Simulation summary

With RPBE, we obtain for diffusion of the pair of substitutional Cl and a vacancy on Si sites along the Σ5 (210)[001] symmetric tilt grain boundary in fluorite NiSi2 (remark: not checked against measurements) a segregation energy referenced to the identical defect in bulk NiSi$_{2}$ (negative values favor segregation) of -1.28 eV.
With r2SCAN meta-GGA, we obtain for diffusion of the interstitial N along the coincidence interface of Si-terminated NiSi2(111) with Si-terminated 3C-SiC(111) (9:13 lattice match, 13.9° rotation, strains of 2.9% and 2.9% in SiC) (remark: this method missed its lab check; an idealized interface) a segregation energy referenced to the identical defect in bulk NiSi$_{2}$ (negative values favor segregation) of -1.96 eV.